Computed values

Crystal	System	Method	Remark	Minimum bond distance r_min(Hf–O) [Å]	Largest bonded Hf–O distance [Å]	Bond length between surface Hf and adsorbate Cl [Å]
OH-terminated m-HfO2(-111) (terminal OH: 2.3 nm⁻², bridging OH: 2.3 nm⁻²)	surface Hf atom (bonded to 6 O, and to Cl of the adsorbate; 1.5 Å below the adsorbate-free surface's top heavy atom; one of 2 alike) beside reacted Si(nPr)Cl3 (split into C3H7Cl2Si (on Hf and O) and Cl (on Hf)), coverage 0.76 × 10¹⁴ cm⁻²	r2SCAN+rVV10	other products may be lower	1.99	2.43	2.48